First-principles data

formula	symmetry	case	theory	remark	result
amorphous SiCN:H with a hydrogen content of 21 at.% (simulation cell Si46N32C26H28)	-	reaction Si-N + H2O → Si-OH + H-N of one molecule with one Si-N bond, mean from a sample of 3 typical bonds	rev-vdW-DF2 on r2SCAN+rVV10 geometries	barely checked against measurements; the glass is a bond-switching model; this glass's gap and easiest reactions may be those of defects; probably about 0.2 eV too low, to judge by coupled cluster on molecules; many such bonds gave no path; at some sites the attacked bond doesn't fully break; at some sites a higher saddle may lie on the way; at some sites it includes the molecule's move from another atom, where it may react more easily	activation barrier (from the molecule's lowest state beside the bond) 1.69 eV
the gas-phase oxidative addition Rh(C2H4)Cp + H2O → RhH(C2H4)Cp(OH)	-	-	ωB97X-D3(BJ)	-	activation entropy at 298 K and 1 bar (from separated reactants, singlet path) -153.2 J/(mol K); zero-point contribution to the activation enthalpy (from separated reactants, singlet path) 1.6 kJ/mol
adsorbed atomic I on Si-terminated CoSi2(111)	-	-	optB88-vdW//rev-vdW-DF2	the same calculation in rev-vdW-DF2 missed its lab check on binding energies	harmonic free energy of adsorption at 10 Pa (200 °C) -1.48 eV; harmonic free energy of adsorption at 10 Pa (300 °C) -1.28 eV; harmonic free energy of adsorption at 10 Pa (400 °C) -1.08 eV
a-InGaZnO4 with OH coverage of 6.9 nm⁻²	-	B atom (in B2H5; bonded to 4 H and B) of reacted B2H6 (split into B2H5 (on O) and H (on Ga)), surface coverage 0.86 nm⁻²	PBEsol ΔSCF on r2SCAN+rVV10 geometries	its lab check passed, but had no case like this; one small patch, and a learned potential made the glass; the surface is metastable, as it has a lower form; other products may be lower	core-level B 1s binding energy (from the vacuum level of the adsorbate-free surface, calibrated to one measured line) 194.84 eV
bare monoclinic HfO2(-111)	-	surface Hf atom (bonded to 6 O, and to N of the adsorbate; 1.3 Å below the adsorbate-free surface's top heavy atom) beside intact adsorbed pyridine, coverage 0.76 per nm²	PBEsol ΔSCF on r2SCAN+rVV10 geometries	its lab check passed, but had no case like this; less sure for a transition metal in a compound	core-level Hf 4f7/2 binding-energy shift (relative to the substrate's own line) 0.02 eV
cyclo[CH(SiCl)CHCHCHCH] ring adsorbed on Si-terminated IrSi(011) (b < a < c setting)	-	-	RPBE//rev-vdW-DF2	the same calculation in rev-vdW-DF2 missed its lab check	formation energy (against HCl(g), SiH4(g), CH4(g) and H2(g)) 5.06 eV
stack of amorphous SiO2 on β-Ga2O3(010)	-	interface number 1	HISS	one small model of the interface; the same calculation in HSE06 missed its lab check	valence band offset (VBM of β-Ga2O3 less that of amorphous SiO2) 0.56 eV; conduction band offset (CBM of amorphous SiO2 less that of β-Ga2O3) 2.62 eV
free pair of neutral carbon and thallium atoms	-	lowest-energy electronic solution found, head-on encounter, energy as ECM	scalar-relativistic Hartree-Fock	not checked against measurements	distance of closest approach (at 300 eV) 0.673 Å; distance of closest approach (at 1000 eV) 0.4614 Å; distance of closest approach (at 3000 eV) 0.3053 Å
the reaction AlH(hfac)* → Al(hfac)* + H* on Ir(111)	-	hfac: hexafluoroacetylacetonate	harmonic transition-state theory on r2SCAN+rVV10//rev-vdW-DF2	the same calculation in rev-vdW-DF2 missed its lab check on barriers; the barrier may be far too high, as the path may not begin at the reactant's lowest pose	log10 of the backward rate constant in s⁻¹ (300 °C, per site at unit coverages) 10.4
zinc- and zirconium-codoped wurtzite AlN, with 4.17% and 4.17% of cation sites occupied, respectively	-	no applied stress, one quasirandom Al44Zn2Zr2N48 supercell, lowest-energy route found for polarity inversion of 48 f.u., path unconstrained	DFT-PBEsol	not checked against measurements	switching barrier 82.5 meV per formula unit
ferroelectric lithium niobate	-	boron substitutional on lithium	DFT-r2SCAN	-	Bader charge of the B atom (defect charge +2) 2.42 e
amorphous multicomponent oxide with In, Ga and Zn cations in a mole ratio of 1:1:2	-	O atom (bonded to 3 In and 1 Zn; 3.18 Å from the defect) at interstitial H (charge +1; as a hydroxyl; nearest metals Ga at 2.4 Å, Zn at 2.6 Å, Zn at 2.8 Å, Ga at 2.8 Å and In at 3.0 Å)	DFT-r2SCAN	not checked against measurements; a learned potential made the glass; without the cell's charged background, about 0.2 eV higher per unit of positive charge; with the core hole its sign may differ	initial-state O 1s binding-energy shift (relative to its element's mean in the defect-free film) 0.28 eV; initial-state O 1s binding-energy shift (relative to the same atom without the defect) 0.02 eV
C2H2* → 2 CH* on I-precovered Rh(111) (4.0 I/nm²)	-	cell cross-section 1.01 nm^2	r2SCAN+rVV10//rev-vdW-DF2	the same calculation in rev-vdW-DF2 missed its lab check on clean surfaces' barriers; only an estimate, as no saddle converged; the slab's lower magnetic state isn't used	activation barrier from the adsorbed reactant 0.45 eV; reverse activation barrier from the separately adsorbed products 1.03 eV
gas-phase reaction B(NEt2)3 → BH(NEt2)2 + EtN=CHMe	-	-	CCSD(T)//PBE0-D3(BJ)	not checked against measurements	reaction enthalpy at 298 K 131.4 kJ/mol
an O vacancy holding one H in amorphous In-Ga-Zn oxide (In:Ga:Zn = 1:3:6)	-	charge -1, with H bonded to Zn at 1.63 Å, Zn at 1.79 Å, and 2.55 Å from the nearest O	DFT-r2SCAN	a learned potential made the glass; this method's wavenumbers just missed their lab check	highest harmonic wavenumber of H 1636 cm-1; Bader charge of H -0.47 e
alpha-NbO2	I41/a	H on O's site, on the 16f site with 3 Nb neighbours at a mean 2.04 Å	DFT-HSE06	may be too shallow; a charge may not be stable; this method missed its lab check on levels	zero phonon line (hole capture at charge 0) 1.13 eV; relaxation energy (hole capture at charge 0) 0.56 eV; mean phonon energy (hole capture at charge 0) 69 meV; lower bound on the Huang Rhys factor (hole capture at charge 0) 8.1; classical barrier to nonradiative capture (hole capture at charge 0) 0.14 eV; emission peak if radiative (hole capture at charge 0) 0.57 eV
pristine Ru(0001)	-	C atom (in C8H10O2Ru; bonded to 2 H, C and Ru; one of 2 alike) of the adsorbed product of the step Ru(dmbd)(CO)3 → Ru(dmbd)(CO)2* + CO* (dmbd = 2,3-dimethylbutadiene), surface coverage 0.99 nm⁻²	r2SCAN ΔSCF on r2SCAN+rVV10 geometries	not checked against measurements; the product may have lower forms; a charge-transfer final state, so the main line may lie higher	core-level C 1s binding-energy shift (relative to C bonded to 2 H, C and Ru in gaseous Ru(dmbd)(CO)3, after adding the adsorbate-free surface's work function) -1.18 eV; final-state (screening) part of the C 1s shift (relative to C bonded to 2 H, C and Ru in gaseous Ru(dmbd)(CO)3, after adding the adsorbate-free surface's work function) -1.98 eV
the reaction W((CH3)3CN)2(N(CH3)2)2* + H* → W((CH3)3CN)2(N(CH3)2)* + HN(CH3)2* on Si-terminated tetragonal WSi2(112)	-	-	RPBE//rev-vdW-DF2	this method puts whole depositions too far uphill	reaction energy (each species adsorbed separately) -0.87 eV
bare TiN(100)	-	Mo atom (bonded to 2 O and 2 Cl, and to N of the surface) of intact adsorbed MoO2Cl2, coverage 0.86 per nm²	r2SCAN on r2SCAN+rVV10 geometries	-	Bader charge of Mo (ground state) 1.80 e; Bader charge of Mo (with the core hole, counting its charge) 1.40 e; adsorbate's gain of Bader electrons with the core hole (which overstates the charge transfer) 1.20
gas-phase reaction [GaMe2Cl]2 → 2 GaMe2Cl	-	-	PBE0-D3(BJ)	-	dissociation enthalpy at 298 K 107.7 kJ/mol; reaction entropy at 298 K and 1 bar 181 J/(mol K)
OH adsorbed on GaN(0001), with NH2 on three in four of the top Ga atoms and NH3 on the rest	-	coverage 0.95 per nm², intact	RPBE-D3//r2SCAN+rVV10	not checked against measurements; the slab has an unscreened polarization field; at best metastable, as a reacted form is lower in r2SCAN+rVV10	adsorption energy (negative if bound) -0.69 eV
a-Si3N4 with 4.3 NH2/nm² and 4.3 NH/nm²	-	reaction [C2H3O2]* + Mo(NMe2)4 → NMe2* + [C2H3O2]Mo(NMe2)3 (Mo(NMe2)4 = tetrakis(dimethylamido)molybdenum) at a full inhibitor layer of acetic acid (bound by AcOH + NH2* → C2H3O2* + NH3; 4.3 per nm²), at a gas pressure of 10 Pa, in a 1.16 nm² simulation cell	transition-state theory on optB88-vdW//r2SCAN+rVV10	not checked against measurements; its edge-sharing tetrahedra may be unusually reactive; one patch of a glass that a learned potential made; the slab has a lower form; with estimated vibrations	log10 of the rate constant of the reaction from the adsorbed state in s⁻¹ (250 °C) -11.3
gas-phase dissociative electron attachment e⁻ + Cu(nacnac)(CO) → Cu(CO) + nacnac⁻	-	nacnac: N,N'-dimethyl-2,4-pentanediiminato	PBE0-D3(BJ)//ωB97X-D3(BJ)	not checked against measurements	thermochemical threshold energy at 0 K 2.66 eV
parallel bilayer of GaSe-type AlTe on InSe in AbbA CaaC stacking	-	anion positions in capital letters, lowest plane first, strained to remove the lattice mismatch	HSE06 on r2SCAN+rVV10 geometries	not checked against measurements	valence band maximum relative to the vacuum above (at 0.19 of the way from Γ to K) -5.677 eV; share of the valence band maximum on layer 1 from the bottom 23 %; share of the valence band maximum on layer 2 from the bottom 77 %; conduction band minimum relative to the vacuum above (at Γ) -4.019 eV; share of the conduction band minimum on layer 1 from the bottom 93 %; share of the conduction band minimum on layer 2 from the bottom 7 %
the gas-phase dissociation AlMe2(PH3) → AlMe2 + PH3	-	-	PBE0-D3(BJ)//ωB97X-D3(BJ)	not checked against measurements	bond dissociation energy at 0 K 0.50 eV
B1 zirconium nitride	-	oxygen–vacancy defect pair (O_N–Vac_N), in the most stable geometry along its diffusion pathway	DFT-r2SCAN	a rival form or path lies close; not checked against measurements	relaxation volume 0.4 Å³
amorphous multicomponent oxide with In, Ga and Zn cations in a mole ratio of 1:3:2	-	Zn atom (neighbours O at 1.97, 1.97 and 2.07 Å; nearest metal Ga at 2.79 Å; 1.37 Å from the defect) at an O vacancy (charge +1; the missing O was bonded to 1 Ga and 3 Zn; nearest metals Zn at 1.4 Å, Ga at 1.6 Å, Ga at 3.2 Å, Zn at 3.2 Å and Ga at 3.6 Å)	HSE06 on r2SCAN geometries	not checked against measurements; a learned potential made the glass; the isotropic part lacks core polarization; this form is never the stable one in HSE06	isotropic ⁶⁷Zn hyperfine coupling 340 MHz; principal ⁶⁷Zn hyperfine value (smallest in size) 328 MHz; principal ⁶⁷Zn hyperfine value (middle in size) 329 MHz; principal ⁶⁷Zn hyperfine value (largest in size) 364 MHz
the gas-phase dissociative ionization e⁻ + AlCl2(Me-amd) → AlCl2⁺ + Me-amd + 2 e⁻	-	Me-amd: N,N'-dimethylacetamidinato	B2GP-PLYP-D3(BJ)//ωB97X-D3(BJ)	not checked against measurements	thermochemical threshold energy at 0 K 13.26 eV
cubic ruthenium aluminide	#221	interstitial phosphorus atom, most stable position, P coordination: 2 Al + 4 Ru, P source: P2(g)	r2SCAN+rVV10 on rescaled r2SCAN geometries	not checked against measurements	solution energy (without zero-point energy) 1.73 eV; solution energy (with zero-point energy from r2SCAN) 1.79 eV
amorphous multicomponent oxide with In, Ga and Zn cations in a mole ratio of 1:1:4	-	O atom (bonded to 1 In, 1 Ga and 1 Zn; 3.24 Å from the defect) at an O vacancy holding two H (charge +2; as one H on metal and a hydroxyl; the missing O was bonded to 2 Ga and 1 Zn; nearest metals Ga at 1.8 Å, Zn at 1.9 Å, Ga at 2.0 Å, Ga at 3.2 Å and Ga at 3.4 Å)	DFT-r2SCAN	such values missed their lab check; a learned potential made the glass	quadrupole coupling C_Q of ¹⁷O 5.38 MHz; field-gradient asymmetry η 0.15
free pair of neutral titanium and rubidium atoms	-	pair energy minus the sum of the isolated-atom energies, lowest state found	scalar-relativistic Hartree-Fock	not checked against measurements	interaction energy (0.6 Å apart) 819.4 eV; interaction energy (0.7 Å apart) 509.4 eV; interaction energy (0.8 Å apart) 325.2 eV; interaction energy (0.9 Å apart) 210.0 eV; interaction energy (1 Å apart) 138.7 eV; interaction energy (1.1 Å apart) 93.73 eV
gaseous NHiPr⁺	-	singlet, rearranged, cation of: isopropylaminyl radical	ωB97X-D3(BJ)	-	zero-point energy 3.016 eV